Computed values

Within HSE06-D3//r2SCAN+rVV10, Ge2H6 adsorbed on α-cristobalite SiO2(101) with 4.9 single silanols per nm² (coverage 0.61 per nm², intact) (remark: the same calculation in r2SCAN+rVV10 missed its lab check) is found to have an adsorption energy (negative if bound) of -0.46 eV. Within DD-RSH-CAM, interstitial Au in bixbyite In2O3 (Ia-3) (remark: a lower state may be missing; spin-orbit coupling matters here, and is left out; less sure for a partly filled d or f shell; a charge may not be stable; the host's gap may be too wide; this method missed its lab check) is found to have a transition level above valence band (+3/+2) of 1.47 eV, a transition level below conduction band (+3/+2) of 2.21 eV, a transition level above valence band (+2/+1) of 1.50 eV and a transition level below conduction band (+2/+1) of 2.18 eV. Within RPBE//rev-vdW-DF2, NH3_ads + I_ads → NH2_ads + HI_ads on Mo2N(001) (β phase, Mo/N-terminated) (remark: the program warned about an electronic state) is found to have an activation barrier from the separately adsorbed reactants of 2.27 eV. Within hybrid DFT (HSE06), monoclinic P21/c ZrO2 with 6.25% anion-site N doping and 3.12% of O sites vacant for charge compensation (stress-free, Zr32O58N4 cell) (remark: not checked against measurements) is found to have a mean optical permittivity of 4.65. the dissociation of adsorbed COOH into adsorbed CO2 and H on Pt(111) was studied in RPBE//rev-vdW-DF2, where its activation barrier from the adsorbed reactant equals 0.63 eV. RuO(CH2CHCH2)(ads) → RuO(ads) + CH2CHCH2(ads) on Ru(0001) was studied in harmonic transition-state theory on RPBE//rev-vdW-DF2, where its log10 of the forward rate constant in s⁻¹ (200 °C) equals 4.3, its log10 of the forward rate constant in s⁻¹ (300 °C) equals 5.8, its log10 of the forward rate constant in s⁻¹ (400 °C) equals 6.9 and its log10 of the backward rate constant in s⁻¹ (300 °C, per site at unit coverages) equals 5.3. Within ωB97M-V/SMD//B3LYP-D4, Si–N bond cleavage in the silicon nitride cluster model Si(NH2)2F-NHSiH3 by two HF molecules in aqueous solution (3 further explicit waters, etchant at 1 mol/L, its parts already together, associative path) (remark: this method missed its lab check; probably overstates the barrier, as another protonated group would leave first; ωB97M-V's Si-N barriers are far below those from measured etch rates) is found to have a Gibbs energy barrier at 25 °C (largest rise from the reactants or any minimum reached first) of 52.7 kJ/mol and a log10 of the Eyring rate per bond in s⁻¹ (25 °C, 1 mol/L of preassociated etchant) of 3.6. Within scalar-relativistic PBE0, an isolated pair of neutral Sc and Ba atoms (lowest electronic state found, classical scattering by the repulsive part of the potential, by centre-of-mass energy) (remark: not checked against measurements) is found to have a momentum-transfer cross section (at 100 eV) of 4.90 Å², a momentum-transfer cross section (at 300 eV) of 2.94 Å², a momentum-transfer cross section (at 1000 eV) of 1.48 Å² and a momentum-transfer cross section (at 3000 eV) of 0.754 Å². Within DFT (r2SCAN), a Ga atom (bonded to 5 O; 3.88 Å from the defect) at interstitial H (charge -1; as H on metal; nearest metals Ga at 1.5 Å, In at 3.0 Å, Ga at 3.2 Å, Ga at 3.4 Å and Ga at 3.5 Å) in amorphous InGaZnO4 of low density (4.75 g/cm³) (remark: such values missed their lab check; a learned potential made the glass; usually not the lowest form at this charge) is found to have a quadrupole coupling C_Q of ⁷¹Ga of -18.5 MHz and a field-gradient asymmetry η of 0.46. A vacancy of Ga in CuAu-I ordered InGaAs2 (P-4m2) (net spin 0 μB at charge -1 and 1 μB at charge -2) was studied in DD-r2SCAN + one-dimensional multiphonon theory with HSE06 coupling (remark: the spin is unsure; may be a broken-symmetry spin state; the carrier changes its orbital on the way; from an extrapolated curve; other routes probably dominate; near or past the s-wave limit, so it only shows fast capture; such values missed their lab check badly, and real capture can be far faster), where its direct multiphonon capture cross-section at 300 K (hole capture at charge -2) equals 1.2e-13 cm². Within hybrid DFT (HSE06), a pair made of substitutional tin and a hydrogen interstitial in silicon (charge 0, spin 1/2, about C3v symmetry, nucleus: Si with 4 Si at 2.34 to 2.36 Å and 1 H at 2.69 Å, 3.84 Å from the atom with the most spin, mean of 3 alike) (remark: this charge is never the stable one; sensitive to the k-mesh; rough, as it's sensitive to the k-mesh; the isotropic part lacks core polarization) is found to have a principal ²⁹Si hyperfine value (smallest in size) of -30.6 MHz, a principal ²⁹Si hyperfine value (middle in size) of -31.6 MHz and a principal ²⁹Si hyperfine value (largest in size) of -45.9 MHz. Within LC-ωPBE-D3(BJ)/SMD//B3LYP-D4 with no outer waters and a literature proton hydration energy, the aqueous half-reaction [MoO3F(OH)]²⁻ + H2O + e⁻ ⇌ [MoO2F(OH)3]³⁻ (remark: the same calculation in ωB97M-V/SMD missed its lab check; the method's mean absolute error on like measurements is 0.44 V) is found to have a standard reduction potential vs SHE of -1.78 V. a free-standing (10-10) film of 2 cation layers cut from wurtzite (P63mc) ZnO (bare) was studied in r2SCAN+rVV10 (remark: not checked against measurements; the film left that phase as it relaxed, and what it became depends on the search), where its effective coordination number in cation layer 1 (counted from the surface, mean of both faces) equals 3.3. Within rev-vdW-DF2, a single O-for-Ir substitution in the uppermost atomic plane of Ir(100) (O relaxes off the site) (remark: the real surface reconstructs, unlike this one; metastable, as the impurity lies lower away from the site) is found to have a height of O above the clean surface's top atoms of 1.05 Å, a displacement of O from the lattice site of 2.38 Å, a distance from O to the nearest Ir of 2.04 Å, a Bader charge of O of -0.76 e and a largest displacement of a host atom of 0.08 Å. Within RPBE//rev-vdW-DF2, protonation of adsorbed acac by CH3OH* to form Hacac* and CH3O* on Mo(321) (Hacac: acetylacetone (enol), acac: acetylacetonate) (remark: not checked against measurements) is found to have a reaction energy (each species adsorbed separately) of -0.68 eV. Within DFT (PBEsol), polar orthorhombic (Pca21) Hf0.5Zr0.5O2 with C on 3.12% of the cation sites (stress-free, one quasi-random Zr16Hf15CO64 cell, single domain, axis 1 the long one and 3 along the polarization as counted from fluorite) (remark: not checked against measurements) is found to have an elastic constant C11 of 357 GPa, an elastic constant C22 of 365 GPa, an elastic constant C33 of 368 GPa, an elastic constant C23 of 125 GPa, an elastic constant C13 of 114 GPa and an elastic constant C12 of 138 GPa.